{"formula": "Li₄MgSe₃", "sg": "Imm2, No. 44", "xc": "DD-r2SCANH with spin-orbit coupling", "Eg^dir − Eg (DD-r2SCANH) [eV]": 0.15}
{"formula": "NH₄SnI₅", "sg": "P-42m, No. 111", "xc": "DD-r2SCANH with spin-orbit coupling", "Eg^dir − Eg (DD-r2SCANH) [eV]": 0.10}
{"formula": "Pt₃BrCl₅", "sg": "C2, No. 5", "xc": "DD-r2SCANH with spin-orbit coupling", "Eg^dir − Eg (DD-r2SCANH) [eV]": 0.13}
{"formula": "Be₄Si₂O₇(OH)₂", "sg": "Imm2, No. 44", "xc": "DD-r2SCANH", "Eg^dir − Eg (DD-r2SCANH) [eV]": 0.37}
{"formula": "alpha-CaAlF₅", "sg": "C2/c, No. 15", "xc": "DD-r2SCANH", "Eg^dir − Eg (DD-r2SCANH) [eV]": 0.00}
{"formula": "Ga₂Al₄O₉", "sg": "P-3c1, No. 165", "xc": "DD-r2SCANH with spin-orbit coupling", "Eg^dir − Eg (DD-r2SCANH) [eV]": 0.10}
{"formula": "Rb2HfO3", "sg": "C2/m", "xc": "DD-r2SCANH with spin-orbit coupling", "Eg^dir − Eg (DD-r2SCANH) [eV]": 0.00}
{"formula": "YI₃", "sg": "R-3, No. 148", "xc": "DD-r2SCANH with spin-orbit coupling", "Eg^dir − Eg (DD-r2SCANH) [eV]": 0.40}